Computed values

Q: What does r2SCAN give for HfVO4 (space group C2/m)?
A: The formation enthalpy is -3.16 eV atom⁻¹.

Task: estimate the PBEsol result for Y2Mg2Ti (space group I4/mmm) (remark: the magnetic order is undecided).
Answer: highest magnetic moment on any atom 0.52 Bohr magnetons, saturation magnetisation μ_0M_s 0.00 T, absolute spin polarisation at the Fermi level 0.00 % and energy by which FM order is favored over the best competing order -4 meV per magnetic atom

Task: estimate the r2SCAN result for PbZrO4 (space group Cmmm).
Answer: elastic shear modulus 75 GPa and Young modulus 197 GPa

Q: What does r2SCAN+rVV10 give for RbKS (space group F-43m)?
A: The elastic shear modulus is 8 GPa and the Young modulus is 21 GPa.